{"formula": "Si(100)-(2×1), with one NH2 and one H on each dimer, and every NH2 on the same side of the row", "case": "band of the antisymmetric N-H stretch of weakly hydrogen-bonded NH2 bonded to Si (one mode per cell) at the reacting site after the step N-H* + MoO2Cl2 → N-MoO2Cl* + HCl, 1.2 nm² cell", "xc": "r2SCAN+rVV10", "remark": "the product may have lower forms", "ν̃_harm [cm^-1]": 3609, "harmonic vibrational frequency upon H-to-D isotopic substitution [cm^-1]": 2662}
{"formula": "amorphous SiO2 surface carrying 4.1 × 10¹⁴ OH/cm²", "case": "band of the antisymmetric deformation of CH3 bonded to N (mixed with the antisymmetric deformation of CH3 bonded to C; 5 modes per cell) at the reacting site before the step O-H* + O-Hf(NEtMe)3* → (O)2Hf(NEtMe)2* + HNEtMe (earlier: Hf(NEtMe)4 binds at O-H and loses NEtMe as HNEtMe), 1.5 nm² cell", "xc": "PBEsol", "remark": "such values missed their lab check in r2SCAN+rVV10; one small patch, and a learned potential made the glass", "intensity-weighted band center in the harmonic approximation [cm^-1]": 1431}
{"formula": "wurtzite GaN", "sg": "P63mc", "case": "interstitial N, charge -1, Cs symmetry, local vibrational mode: the highest of 5, mainly a stretch of N-N", "xc": "r2SCAN", "ν_harm [cm^-1]": 1062, "harmonic frequency ω with nitrogen-15 substituted for the defect's nitrogen-14 atom [cm^-1]": 1046, "vibrational frequency in the harmonic approximation with an N at 1.45 Å from the defect's N labeled as ¹⁵N rather than ¹⁴N [cm^-1]": 1042}
{"formula": "alpha-aluminium oxide", "sg": "R-3c, #167", "case": "Zn_Al-C_Al complex, charge +2, C1 symmetry, local vibrational mode: the 2nd highest of 3", "xc": "RPBE at r2SCAN's lattice", "remark": "its lab check passed, but had no case like this", "ν_harm [cm^-1]": 1340}